DFT results

- (101)-oriented alpha-cristobalite SiO2 with 4.9 Q3 Si-OH surface sites per nm², band of the bend of CH bonded to two C and Ru (the 2nd highest in wavenumber of 5 such; one mode per cell) at the reacting site before the step O-Ru(C5H5)* + H2O + H2O → O-Ru(OH)* + CpH + H2O (earlier: RuCp2 binds at O-H and loses Cp as CpH), A_cell = 1.6 nm²: rev-vdW-DF2 (remark: such values missed their lab check in r2SCAN+rVV10) harmonic vibrational frequency 1223 cm^-1